Calculated properties

hybrid DFT (HSE06) run on Rb2CaZn2Se2S2 (#8) finished: theoretical band gap = 2.92 eV
hybrid DFT (HSE06) run on MnPd2Ga (100) (#139), 5.9 Å thick film finished: theoretical band gap = 0.00 eV
hybrid DFT (HSE06) run on LaRhAsO (100) (#129), 6.1 Å thick film finished: theoretical band gap = 0.00 eV
DFT (r2SCAN) run on YRuO4 (#14) finished: theoretical band gap = 0.00 eV
HISS run on Nb4Rh (10-11) (#166), 11.4 Å thick film finished: theoretical band gap = 0.00 eV
WC run on rhombohedral europium oxyfluoride (0001), 12.8 Å thick film finished: theoretical band gap = 0.00 eV
vdW-DF-cx run on ZrTiPd2, (110) surface slab, ≈13-Å-thick layer with the outermost Pd substituted by Pt, indices in the ordered crystal's lattice basis finished: theoretical band gap = 0.00 eV
GW (G₀W₀@r2SCAN) run on alpha-RuP4 (P21/c), (010) surface, 4.7 Å film finished: theoretical band gap = 0.93 eV [expt.: bulk RuP4 (r, CdP4 type, P21/c): band gap = 0.38 eV (powder, 300 to 500 K, thermal gap, twice the resistivity activation energy, resistivity vs temperature)]
hybrid DFT (HSE06) run on MgTiIrGa (110) (#216), 6.6 Å thick film finished: theoretical band gap = 0.00 eV
hybrid DFT (HSE06) run on Mg2ZnHgSe4 (Cm) finished: theoretical band gap = 1.98 eV
WC run on U2Co3Ge (#194) finished: theoretical band gap = 0.00 eV
DFT (LDA) run on VPd2NiGe2 (100) (#11), 12.4 Å thick film finished: theoretical band gap = 0.00 eV
hybrid DFT (HSE06) run on In6Al2PtO8 (#225) finished: theoretical band gap = 2.00 eV
r2SCAN+SOC run on Nb2VSi2 (P4/mbm) finished: theoretical band gap = 0.00 eV
HSEsol+SOC run on BaIrPdIn2 (#129) finished: theoretical band gap = 0.00 eV
hybrid DFT (HSE06) run on Ca3Cu4Si2 (010) (#12), 8.0 Å thick film finished: theoretical band gap = 0.00 eV
hybrid DFT (HSE06) run on Ti5In4Al (#123) finished: theoretical band gap = 0.00 eV
hybrid DFT (HSE06) run on Mn3Co (110) (#225), 4.0 Å thick film finished: theoretical band gap = 0.00 eV
HISS run on Ti2Ni2Sn (100) (#136), 10.1 Å thick film finished: theoretical band gap = 0.00 eV
DFT (r2SCAN) run on Hf4MoPd3 (P4/mmm), (110) surface, 6.9 Å film finished: theoretical band gap = 0.00 eV
hybrid DFT (HSE06) run on Ca3CuIn3Si2 (#189) finished: theoretical band gap = 0.00 eV
HSEsol run on BeCd2SeTe2 (Imm2), (010) surface, 6.4 Å film finished: theoretical band gap = 1.65 eV
sX-LDA run on W2Se3Te (#10), freestanding sheet, layer count 2 finished: theoretical band gap = 1.30 eV
vdW-DF-C09 run on La2Bi2O4I3Br (#107) finished: theoretical band gap = 1.69 eV
DFT (LDA) run on MgIrGe (001) (#129), 12.3 Å thick film finished: theoretical band gap = 0.00 eV
HISS run on HfV2O6 (#12) finished: theoretical band gap = 4.05 eV
DFT (r2SCAN) run on Mg2Co3Ga, (10-10) surface slab, ≈8-Å-thick layer with the outermost Co substituted by Ru, indices in the ordered crystal's lattice basis finished: theoretical band gap = 0.00 eV
rev-vdW-DF2 run on phosphonium bromide (#129), freestanding sheet, layer number N = 1 finished: theoretical band gap = 4.14 eV
hybrid DFT (HSE06) run on YbHgSn (P63mc), (11-20) surface, 9.6 Å film finished: theoretical band gap = 0.00 eV
DFT (LDA) run on MoMnAs (110) (#216), 11.9 Å thick film finished: theoretical band gap = 0.00 eV
HISS run on La2WMoC3 (#8) finished: theoretical band gap = 0.00 eV
hybrid DFT (HSE06) run on RbSnCl2I (110) (#11), 9.2 Å thick film finished: theoretical band gap = 4.07 eV